Computed values

Task: estimate the DFT-PBEsol result for a (110)-oriented surface of zinc-blende mercury selenide in No. 216 (d_slab = 13.1 Å).
Answer: mean distance to the nearest neighbour 2.605 Å, distance between the film's outermost nuclei 11.27 Å and shortest distance between two atoms 2.594 Å

Task: estimate the PBE+D3(BJ) result for a neutral selenium-on-tellurium antisite defect (site 3 of 3) in ordered Sb2Se1.5Te1.5 in No. 1 (30 atoms per supercell, pure elements as reference) (remark: doubtful: it includes the strain energy of another functional's geometry).
Answer: formation energy -0.04 eV

Q: What does LAK give for a neutral platinum-on-aluminum antisite defect in Mo6PtAl in No. 200 (32 atoms per supercell, pure elements as reference) (remark: doubtful: it includes the strain energy of another functional's geometry)?
A: The formation energy is 1.04 eV.

Q: What does PW91 give for Sn2Te3Se in Cm?
A: The density of states within about 0.4 eV of the Fermi level is 0.503 states/eV per atom.

Task: estimate the DFT (LDA) result for ordered Sc0.6In0.2Ga0.2N in No. 160.
Answer: volume 10.8 Å³/atom

Task: estimate the DFT-PBE result for a substitutional hafnium impurity at the titanium site (12-fold site) in Ti3Rh5 in No. 55 (16.7% Hf-doped).
Answer: density of states within about 0.4 eV of the Fermi level 0.533 states/eV per atom

Q: What does DFT-PBE give for a neutral tin self-interstitial in cobalt distannide in No. 140 (24 atoms per supercell)?
A: The largest shift of a host atom is 1.548 Å.

Task: estimate the DFT-PBE result for a substitutional nitrogen impurity at the carbon site (next to 6 Nb) in Nb2TiC3 in No. 164 (8.33% N-doped).
Answer: density of states within about 0.4 eV of the Fermi level 0.368 states/eV per atom

Task: estimate the DFT-PBEsol result for a (11-20)-oriented surface of ordered Cd0.25Zn0.75O in No. 156 (d_slab = 8.2 Å).
Answer: mean distance to the nearest neighbour 1.947 Å, distance between the film's outermost nuclei 7.260 Å and shortest distance between two atoms 1.851 Å

Task: estimate the DFT (LDA) result for ZrNi2 in Fd-3m.
Answer: density of states within about 0.4 eV of the Fermi level 1.068 states/eV per atom

Task: estimate the GFN1-xTB (tight binding) result for a neutral sulfur self-interstitial in NbMoS4 in No. 160 (24 atoms per supercell).
Answer: density of states within about 0.4 eV of the Fermi level 0.339 states/eV per atom

Q: What does MACE-MPA-0 (machine-learned potential) give for a (100)-oriented surface of YMnAs2 in No. 129 (d_slab = 3.9 Å)?
A: The surface energy is 1.01 J/m2.

Q: What does DFT-PBE give for a (11-20)-oriented surface of ordered In0.5Al0.5N in No. 156 (d_slab = 6.7 Å)?
A: The computed smallest direct gap is 1.123 eV.
Measurements on In0.5Al0.5N (alloy, wurtzite, P63mc) find an optical gap of 2.56 eV (film, sputtered on sapphire, degenerate n-type 10^20-10^21 cm-3, Burstein-Moss shifted).

Q: What does DFT (LDA) give for potassium copper fluoride in No. 221?
A: The density of states within about 0.4 eV of the Fermi level is 0.311 states/eV per atom.

Task: estimate the TASK result for Fe substituting for Mo in 3R-MoTe2 in R3m (14.3% Fe).
Answer: net spin moment of the cell 2 μB and largest spin moment on one atom 2.774 μB

Task: estimate the SevenNet-l3i5 (machine-learned potential) result for Mg2CdSnZn4O8 in P1.
Answer: formation energy -1.58 eV/atom